DFT results

1. Re diffusion along the Σ5 (310)[001] symmetric tilt grain boundary in fcc Rh: PBEsol (remark: the same calculation in r2SCAN missed its lab check; not relaxed in its magnetic state) minimum activation energy over directions, referenced to bulk diffusion -3.15 eV, activation enthalpy of s·δ·D$_{gb}$ relative to volume diffusion, lowest-energy direction -3.34 eV